First-principles data

Formula & System & Functional & Remark & Stable charge state across the Si$_{0.75}$Ge$_{0.25}$ band gap [e] \\
\hline
Si dangling bond (backed by three O) with added Cl near the interface of SiO2 on Si0.75Ge0.25(110) strained to Si & 4.3 Å into the amorphous SiO2 from interface 2 & HSE & one site in one model; shallow levels aren't counted; a lower structure may be missing & 0.00 \\